DFT results

According to r2SCAN meta-GGA, a neutral Ir-on-Mo antisite (site 2 of 3) in V6Mo5Ir (Immm) (24-atom cell) has a DOS within ~0.4 eV of EF of 0.542 states/eV per atom.
At the rMS-RPBEl level, triclinic Co3 Ge1 Mo1 Si3 (P1, no. 1) shows a DOS within ~0.4 eV of EF of 0.725 states/eV per atom.